Task: estimate the r2SCAN result for Ga8C (C2/m, #12).
Answer: density 5.72 g/cm³, energy above competing phases 146 meV/atom, cohesive energy 3.22 eV/atom and states at Fermi level 0.20 per eV per atom

Task: estimate the r2SCAN+rVV10 result for Ni3TiTe5 (R-3m, #166).
Answer: theoretical band gap 0.00 eV

Q: What does PBEsol+DMFT at 600 K with a fixed double counting, paramagnetic give for Ti8VCr3Sn4 (P-43m, #215) (double counting: fixed, bands: pbesol, kelvin: 600)?
A: The paramagnet's gap by DMFT is 0.0 eV, the mass enhancement by DMFT is 2.41, the electronic heat capacity coefficient γ by DMFT, per formula unit is 106.4 mJ/(mol K²), the lasting local moment by DMFT is 1.95 μB and the instantaneous local moment by DMFT is 2.86 μB.

Q: What does r2SCAN+U give for SrMnGeO5 (C2/m)?
A: The energy of formation is -2.33 eV/atom.

Q: What does r2SCAN+rVV10 give for Y4TiF16 (P-1, #2)?
A: The volume is 13.4 Å³/atom.

Task: estimate the r2SCAN+U result for Cu3TiO4 (C2/m).
Answer: shear modulus 37 GPa and Young's modulus 100 GPa

Task: estimate the r2SCAN result for LiAlS2 (Pna21, #33).
Answer: energy of formation -1.48 eV/atom

Q: What does HSE06 give for BiRuO4 (Cmcm, #63)?
A: The theoretical band gap is 2.02 eV.

Task: estimate the r2SCAN+rVV10 result for Pt3Se2 (R32, #155).
Answer: energy of formation -0.08 eV/atom

Task: estimate the r2SCAN+rVV10 result for Al5Sb4P (C2).
Answer: energy of formation -0.31 eV/atom

Task: estimate the r2SCAN result for MoCrB2 (I41md, #109).
Answer: volume 9.4 Å³/atom

Q: What does a test of r2SCAN+U's magnetic order (no splitting calculated) give for V3O5 (C2/c, #15) (remark: not an altermagnet)?
A: The mean altermagnetic splitting in HSE06 is 0.000 eV.

Task: estimate the r2SCAN+rVV10 result for Rb7K2Pt2C4I5 (C2/m, #12).
Answer: net moment 0.00 μB/atom

Q: What does G₀W₀@r2SCAN (with r2SCAN's spin-orbit coupling added) give for Ga3SbSeS2 (Cm, #8)?
A: The theoretical least direct gap by G0W0 with spin-orbit coupling is 1.33 eV and the theoretical excess of the least direct gap over the band gap by G0W0 with spin-orbit coupling is 0.23 eV.

Task: estimate the r2SCAN result for AgAl3O5 (C2/m, #12).
Answer: theoretical band gap 2.55 eV

Task: estimate the the RPA on formation and cohesion (on r2SCAN's orbitals) result for zinc-blende MgTe.
Answer: formation energy by the RPA -1.10 eV per atom and cohesive energy by the RPA 2.90 eV per atom
In experiments on MgTe (phase not stated), the formation enthalpy is -209.3 kJ/mol (298.15 K) and the cohesive energy is 571 kJ/mol (heats of formation).

Task: estimate the r2SCAN+rVV10 result for Ba4Ag2PbBi2Po2Te4 (R-3m).
Answer: density 6.66 g/cm³, energy above competing phases 96 meV/atom, cohesive energy 3.65 eV/atom and states at Fermi level 0.06 per eV per atom

Task: estimate the r2SCAN result for Ti5Fe4Ru (P4/m, #83).
Answer: net moment 0.00 μB/atom

Task: estimate the r2SCAN+U result for FeScTaO5 (Cmc21, #36).
Answer: net moment 0.00 μB/atom

Task: estimate the r2SCAN result for Ca3WInAs5 (P-1, #2).
Answer: density 4.97 g/cm³, energy above competing phases 177 meV/atom and cohesive energy 3.80 eV/atom

Q: What does r2SCAN+rVV10 give for CrSeI (P3m1, #156) (remark: the magnetic order is undecided)?
A: The net moment is 1.00 μB/atom.

Task: estimate the r2SCAN result for Mg2HfV (P4/nmm).
Answer: energy of formation 0.06 eV/atom

Task: estimate the r2SCAN+U result for NiWSiO6 (P1).
Answer: volume 11.7 Å³/atom

Task: estimate the r2SCAN result for TiMoC2 (R-3m, #166).
Answer: density 6.85 g/cm³, energy above competing phases 109 meV/atom, cohesive energy 6.91 eV/atom and states at Fermi level 0.31 per eV per atom